Computed values

S2ScSi2V (P4mm, no. 99), Al-on-Si substitution, substitution level 1/8 | PBEsol | density of states within about 0.4 eV of the Fermi energy: 0.452 states/eV per atom
N6NbTa5 (Pm, no. 6) | rev-vdW-DF2 | density of states within about 0.4 eV of the Fermi energy: 0.113 states/eV per atom
Zr2SnMoTe8 (P2/m) | LDA (remark: not the ground state) | density of states within about 0.4 eV of the Fermi energy: 0.588 states/eV per atom | maximum spin magnetic moment on a single atom: 0.014 μB
NbMoSe4 (Pmma) | LDA (remark: doubtful) | density of states within about 0.4 eV of the Fermi energy: 0.496 states/eV per atom
HfNbAlC (P-3m1) | r2SCAN+SOC | density of states within about 0.4 eV of the Fermi energy: 0.328 states/eV per atom
Cu3Al5 (Pmm2) | PBEsol | density of states within about 0.4 eV of the Fermi energy: 0.334 states/eV per atom
HfZrNb2O8 (Pm), neutral O vacancy (next to 2 Nb and 1 Zr), 24-atom cell | LDA | density of states within about 0.4 eV of the Fermi energy: 0.418 states/eV per atom
WN (tungsten mononitride) (P6_3mc, no. 186), (10-10) surface plane, 7.5 Å thick | PBEsol | density of states within about 0.4 eV of the Fermi energy: 0.574 states/eV per atom